hydroxylated α-cristobalite SiO2(101) (single silanols, 4.9 OH/nm²), band of the antisymmetric Si-O stretch of O bonded to two Si (2 modes per cell) at the reacting site after the step O-H* + SiPh(OMe)3 → O-SiPh(OMe)2* + MeOH, computational cell 1.6 nm² in area | rev-vdW-DF2 (remark: not checked against measurements; the product may have lower forms) | absolute IR intensity A per cell (E-field perpendicular to the surface): 270 km/mol